Simulation summary

zinc-blende GaP (F-43m), Rh atom occupying a Ga lattice site / HSE06 / shortest Rh–P separation, defect charge 0 2.26 angstrom / rhodium displacement from the lattice site in the 0 charge state 0.25 angstrom / shortest Rh–P separation, defect charge -1 2.27 angstrom / rhodium displacement from the lattice site in the -1 charge state 0.17 angstrom / shortest Rh–P separation, defect charge -2 2.27 angstrom / rhodium displacement from the lattice site in the -2 charge state 0.19 angstrom